Simulation summary

monoclinic zirconium oxide [P2$_{1}$/c], $\mathrm{Ga_{Zr}}$-$\mathrm{Cl_{O}}$ pair, in its lowest form at each charge | r²SCAN (remark: not checked against measurements) | lowest diagonal component of the elastic dipole tensor in its principal axes, for charge state -2 and a Fermi level at the valence band edge (positive if it swells the crystal): 7.2 eV | median eigenvalue of P$_{ij}$ for q = -2 and E$_{F}$ = E$_{v}$ (positive = lattice expansion): 12.8 eV | most positive principal value of the elastic dipole tensor for charge state -2, Fermi level pinned at the VBM (positive for an expansive defect): 13.9 eV
α-quartz SiO2 [P3221], Hf on Si's site next to N on O's site, in its lowest form at each charge | r²SCAN (remark: the supercell may bias an open shell's anisotropy; not checked against measurements) | lowest diagonal component of the elastic dipole tensor in its principal axes, for charge state +1 and a Fermi level at the valence band edge (positive if it swells the crystal): -6.1 eV | median eigenvalue of P$_{ij}$ for q = +1 and E$_{F}$ = E$_{v}$ (positive = lattice expansion): 2.6 eV | most positive principal value of the elastic dipole tensor for charge state +1, Fermi level pinned at the VBM (positive for an expansive defect): 13.3 eV
4H-SiC [P63mc], Ga on Si's site next to Ga on Si's site, in its lowest form at each charge | r²SCAN (remark: not checked against measurements) | lowest diagonal component of the elastic dipole tensor in its principal axes, for charge state -1 and a Fermi level at the valence band edge (positive if it swells the crystal): 3.7 eV | median eigenvalue of P$_{ij}$ for q = -1 and E$_{F}$ = E$_{v}$ (positive = lattice expansion): 14.1 eV | most positive principal value of the elastic dipole tensor for charge state -1, Fermi level pinned at the VBM (positive for an expansive defect): 18.2 eV
MgO (magnesia), $\mathrm{V_{O}}$-$\mathrm{Ti_{Mg}}$ pair, in its lowest form at each charge | HSE06 (remark: the supercell may bias an open shell's anisotropy; not checked against measurements) | lowest diagonal component of the elastic dipole tensor in its principal axes, for charge state -1 and a Fermi level at the valence band edge (positive if it swells the crystal): 5.0 eV | median eigenvalue of P$_{ij}$ for q = -1 and E$_{F}$ = E$_{v}$ (positive = lattice expansion): 10.4 eV | most positive principal value of the elastic dipole tensor for charge state -1, Fermi level pinned at the VBM (positive for an expansive defect): 10.4 eV
zinc-blende CdTe [F-43m], Na on Cd's site next to a vacancy of Cd, in its lowest form at each charge | HSE06 (remark: the pair may not be bound; not checked against measurements) | lowest diagonal component of the elastic dipole tensor in its principal axes, for charge state -3 and a Fermi level at the valence band edge (positive if it swells the crystal): -4.8 eV | median eigenvalue of P$_{ij}$ for q = -3 and E$_{F}$ = E$_{v}$ (positive = lattice expansion): -4.5 eV | most positive principal value of the elastic dipole tensor for charge state -3, Fermi level pinned at the VBM (positive for an expansive defect): -4.2 eV
monoclinic hafnium dioxide, $\mathrm{Ti_{Hf}}$-$\mathrm{Si_{Hf}}$ pair, in its lowest form at each charge | DD-r²SCAN (remark: not checked against measurements) | P$_{min}$ (q = 0), lowest principal value of the elastic dipole tensor P$_{ij}$ (P > 0 for expansion): -24.0 eV | P$_{2}$ (q = 0), elastic dipole tensor eigenvalue with P$_{1}$ ≤ P$_{2}$ ≤ P$_{3}$ (positive for expansion): -3.2 eV | largest principal value of the elastic dipole tensor in charge state 0 (positive for lattice expansion): 1.2 eV
alpha-aluminium oxide [R$\bar{3}$c], $\mathrm{V_{O}}$-$\mathrm{Ga_{Al}}$ pair, in its lowest form at each charge | DD-r²SCAN (remark: not checked against measurements) | lowest diagonal component of the elastic dipole tensor in its principal axes, for charge state +2 and a Fermi level at the valence band edge (positive if it swells the crystal): 4.0 eV | median eigenvalue of P$_{ij}$ for q = +2 and E$_{F}$ = E$_{v}$ (positive = lattice expansion): 5.4 eV | most positive principal value of the elastic dipole tensor for charge state +2, Fermi level pinned at the VBM (positive for an expansive defect): 20.9 eV
wurtzite AlN [P63mc], S on N's site next to interstitial N, in its lowest form at each charge | HSE06 (remark: not checked against measurements) | P$_{min}$ (q = 0), lowest principal value of the elastic dipole tensor P$_{ij}$ (P > 0 for expansion): 21.2 eV | P$_{2}$ (q = 0), elastic dipole tensor eigenvalue with P$_{1}$ ≤ P$_{2}$ ≤ P$_{3}$ (positive for expansion): 21.6 eV | largest principal value of the elastic dipole tensor in charge state 0 (positive for lattice expansion): 32.0 eV
tetragonal HfSiO$_{4}$ (hafnium orthosilicate) [I4$_{1}$/amd], $\mathrm{Si_{Hf}}$-$\mathrm{La_{Hf}}$ pair, in its lowest form at each charge | r²SCAN (remark: the pair may not be bound; not checked against measurements) | lowest diagonal component of the elastic dipole tensor in its principal axes, for charge state -3 and a Fermi level at the valence band edge (positive if it swells the crystal): 39.4 eV | median eigenvalue of P$_{ij}$ for q = -3 and E$_{F}$ = E$_{v}$ (positive = lattice expansion): 43.6 eV | most positive principal value of the elastic dipole tensor for charge state -3, Fermi level pinned at the VBM (positive for an expansive defect): 47.8 eV
rutile germanium oxide, $\mathrm{Pt_{Ge}}$, in its lowest form at each charge | HSE06 (remark: not checked against measurements) | P$_{min}$ (q = 0), lowest principal value of the elastic dipole tensor P$_{ij}$ (P > 0 for expansion): 5.3 eV | P$_{2}$ (q = 0), elastic dipole tensor eigenvalue with P$_{1}$ ≤ P$_{2}$ ≤ P$_{3}$ (positive for expansion): 6.7 eV | largest principal value of the elastic dipole tensor in charge state 0 (positive for lattice expansion): 13.0 eV
GaN (gallium(III) nitride), $\mathrm{Mn_{Ga}}$-$\mathrm{B_{Ga}}$ pair, in its lowest form at each charge | DD-r²SCAN (remark: not checked against measurements) | lowest diagonal component of the elastic dipole tensor in its principal axes, for charge state -1 and a Fermi level at the valence band edge (positive if it swells the crystal): -13.4 eV | median eigenvalue of P$_{ij}$ for q = -1 and E$_{F}$ = E$_{v}$ (positive = lattice expansion): -10.1 eV | most positive principal value of the elastic dipole tensor for charge state -1, Fermi level pinned at the VBM (positive for an expansive defect): -9.9 eV
cubic scandium(III) oxide [Ia$\bar{3}$], $\mathrm{Ga_{i}}$, in the lowest form on its migration path | PBEsol (remark: not checked against measurements) | lowest diagonal component of the elastic dipole tensor in its principal axes, for charge state +3 and a Fermi level at the valence band edge (positive if it swells the crystal): 9.2 eV | median eigenvalue of P$_{ij}$ for q = +3 and E$_{F}$ = E$_{v}$ (positive = lattice expansion): 9.2 eV | most positive principal value of the elastic dipole tensor for charge state +3, Fermi level pinned at the VBM (positive for an expansive defect): 11.9 eV